{"formula": "•Ga≡As3 defect near the HfO2/GaAs(110) interface", "case": "1.0 Å into the GaAs from interface 1, the upper (110) face of GaAs against HfO2, total charge 0, reaction: Ga• + H2O → Ga-OH + H", "xc": "DFT (r2SCAN)", "remark": "one path at one site in one model; the released atom ends up bonded, not free; may include a change elsewhere in the stack; not checked against measurements", "E_TS − E(DB⁰) − E(H2O, gas) [eV]": 0.58, "final-state energy relative to the isolated neutral dangling bond and gas-phase H2O [eV]": -0.56}
{"formula": "a Si dangling bond (backed by two Si and one O) near the interface of HfO2 on Si(001)", "case": "0.6 Å into the Si from interface 2, the lower (001) face of Si against HfO2, total charge 0, reaction: Si• + H2O → Si-OH + H", "xc": "r²SCAN+rVV10", "remark": "one path at one site in one model; the released atom ends up bonded, not free; more than one step, with one saddle converged; not checked against measurements", "E_TS − E(DB⁰) − E(H2O, gas) [eV]": 0.18}